CrNiSe2 in P-3m1, #164
functional: MACE-MPA-0 (machine-learned potential)
elastic constant C44: 19.78 GPa
Poisson's ratio (Voigt–Reuss–Hill average): 0.417
longitudinal sound speed in the polycrystalline material: 3.989 km/s
transverse elastic wave velocity in the polycrystal: 1.504 km/s
Debye temperature (elastic): 198.1 K